PBEsol run on calcium copper gallium germanide CaCu₂GaGe (#44), neutral Ge-on-Cu antisite defect (Ge_{Cu}) (5-fold site), 25-atom cell, μ_i = μ_i(pure element) finished: defect formation energy = -0.47 eV